{"compound": "Si3Ge in the P-4m2 structure with 0.694% substitution of Si by Al (2.5×10²⁰ cm⁻³)", "system": "ordered alloy, periodic array of neutral dopants, site beside 2 Si and 2 Ge, at the undoped r2SCAN lattice, site symmetry mm2, no spin-orbit coupling", "method": "r2SCAN meta-GGA", "remark": "not checked against measurements; another form is close in energy, and other methods may prefer it", "Fermi level below the valence band edge (undoped host with as many holes in jellium) [eV]": 0.147}
{"compound": "hydroxylated monoclinic HfO2(-111), with 2.3 terminal OH and 2.3 bridging OH per nm²", "system": "reacted SiCl2 (split into ClSi (on Hf and O) and Cl (on Hf)), coverage 0.76 per nm²", "method": "r2SCAN on r2SCAN+rVV10 geometries", "remark": "other products may be lower", "shift of the vacuum level by the adsorbate (relative to the adsorbate-free surface) [eV]": 0.32}
{"compound": "fcc Ir bicrystal boundary of asymmetric tilt type, 25.9° about [111], plane pair (-9 16 -7)/(-1 1 0)", "method": "r2SCAN meta-GGA", "radius of the largest interstitial hole, to the nearest nucleus [Å]": 2.24}
{"compound": "cubic InP", "space_group": "F-43m", "system": "under a constant hydrostatic pressure of 4 GPa, in shear on (111) along [11-2], other stresses relaxed, stress and strain counted from the hydrostatic state", "method": "DFT (PBEsol)", "true shear stress (at 1.4% shear strain) [GPa]": 0.34, "true shear stress (at 3.5% shear strain) [GPa]": 0.79, "true shear stress (at 7% shear strain) [GPa]": 1.46, "true shear stress (at 10.5% shear strain) [GPa]": 2.02, "true shear stress (at 14% shear strain) [GPa]": 2.46, "true shear stress (at 17.5% shear strain) [GPa]": 2.81}